DFT results

Mo(211) + 8.3 N/nm² (adsorbed on the bare surface), lateral cell area of 0.97 nm² | r2SCAN+rVV10 (remark: a rebuilt layer, which a real surface needn't reach; from a provisional projection; r2SCAN+rVV10's magnetism here may be an artefact) | ICOHP(N-Mo), mean for added N bonded to 3 Mo -5.45 eV | avg. N-Mo bond order from ICOBI, added N on 3 Mo 0.83